At the DFT-PBE level, a 2D slab of Al6Se5S shows an ionisation energy of 5.9 eV.
At the DFT (LDA) level, Ti2VS4Se2 [P3m1] (-1% biaxial strain in the (0001) plane) shows a magnetic moment of 0.1 μB per atom.
At the PBE0@PBE level, tetragonal Hf2SiN4 [I-42d] (+2.4% biaxial strain in the (001) plane) shows a theoretical Eg of 3.5 eV.
At the DFT (r2SCAN) level, MgCd2ZnTe4 [P3m1] shows a directionally averaged hole effective mass (harmonic mean) of 0.303 mₑ.